Simulation summary

Q: What does BLYP give for Sc₄CSe₃ in Cmmm, no. 65?
A: The E_form is -1.4 eV/atom.

Task: estimate the HSE06 hybrid DFT result for AgPdSr₂(110) surface in Fm3̄m, no. 225 (10.6 Å thick film).
Answer: electronic density of states near the Fermi level (within about 0.2 eV) 0.408 states/eV per atom

Task: estimate the HSE06 hybrid DFT result for Hf substituting for Pd in PdTe2 in P-3m1 (1 in 9) (remark: doubtful: it includes the strain energy of another functional's geometry).
Answer: energy of substitution -0.3 eV

Task: estimate the PET-OMat-S (machine-learned potential) result for Al₂Nb₂Ti₃ in R3̄m, no. 166.
Answer: E_form -0.2 eV/atom

Task: estimate the r²SCAN+D3(BJ) result for a sheet of ZrS2I2.
Answer: IP 6.4 eV

Q: What does HSE06 hybrid DFT give for CaSrGe(101̄0) surface in P6̄2m, no. 189 (13.9 Å thick film) (remark: doubtful)?
A: The electron work function is 2.4 eV.

Q: What does GW (G₀W₀@r²SCAN) give for LiInSe₂ (lithium indium diselenide) in I4₁/amd, no. 141?
A: The calculated widest gap in the density of states around EF is 1.181 eV and the calculated gap between the highest occupied and lowest unoccupied levels is 1.181 eV.
In experiments on LiInSe2 (Pna21), the band gap is 2.86 eV.

Task: estimate the HSE06 hybrid DFT result for PdCoPt₆Fe₈ in P1̄, no. 2 (remark: doubtful: it includes the strain energy of another functional's geometry).
Answer: ΔE_mix vs. C2/m Fe₄Pt₃Co and C2/m Fe₄Pt₃Pd -25.89 meV/atom

Task: estimate the r2SCAN meta-GGA result for NiPd₃Co₃(112̄0) surface in R3m, no. 160 (3.9 Å thick film).
Answer: electronic density of states near the Fermi level (within about 0.2 eV) 0.733 states/eV per atom, near-EF spin polarization -65.42 % and largest on-site spin moment 2.207 Bohr magnetons

Q: What does PBEsol+DMFT give for a nickel-for-rhodium substitution in RhIrNb₂ in P4/mmm, no. 123 (with 25% nickel)?
A: The maximum PM-phase persistent d-shell moment is 0.084 Bohr magnetons and the maximum instantaneous local moment of a d shell is 1.722 Bohr magnetons.

Task: estimate the r2SCAN meta-GGA result for Cd4ZnSe3S2 in C2.
Answer: E_form -0.8 eV/atom

Q: What does DFT (PBEsol) give for SnCuInS₃ in Ama2, no. 40?
A: The E_onset (α = 10 μm⁻¹) is 1.379 eV, the optical reflectivity at a wavelength of 589 nm is 43.25 %, the refractive index n (λ = 589 nm) is 4.170, the optical constant k at λ = 589 nm is 1.631, the refractive index n (λ = 193 nm) is 1.622 and the optical constant k at λ = 193 nm is 2.234.